With DFT (PBE), we obtain for zinc-blende Si₀.₅Sn₀.₅ (uniaxial [111] strain of +2%) a lowest optical phonon at the zone centre (negative if imaginary) of 324.4 cm⁻¹. Calculations on niobium diselenide (NbSe₂) in P6₃/mmc, No. 194 (constrained to the NbS₂ lattice) with PBE+D3(BJ) yield a lowest optical phonon at the zone centre (negative if imaginary) of 51.45 cm⁻¹. Calculations on Hg₄SSeTe₂ in P3m1, No. 156 with PET-OMAD-S (machine-learned potential) yield a lowest optical phonon at the zone centre (negative if imaginary) of 10.75 cm⁻¹. With PET-OMAD-S (machine-learned potential), we obtain for ZrCo₃B₂ in P6/mmm, No. 191 (uniaxial [11-20] strain of +1%) a lowest optical phonon at the zone centre (negative if imaginary) of 144.0 cm⁻¹. With DFT (PBE), we obtain for cadmium sulphide (CdS) in P6₃mc, No. 186 (at a pressure of 1 GPa) a lowest optical phonon at the zone centre (negative if imaginary) of 33.36 cm⁻¹. Calculations on delafossite InAgO₂ in R-3m, No. 166 with DFT (PBEsol) yield a lowest optical phonon at the zone centre (negative if imaginary) of 84.21 cm⁻¹. Calculations on V6PdSi in Pm-3 with MACE-MPA-0 (machine-learned potential) yield a lowest optical phonon at the zone centre (negative if imaginary) of 112.1 cm⁻¹. Calculations on ordered NiGa₀.₂₅Al₁.₇₅ in R3m, No. 160 with MACE-MPA-0 (machine-learned potential) yield a lowest optical phonon at the zone centre (negative if imaginary) of 72.11 cm⁻¹.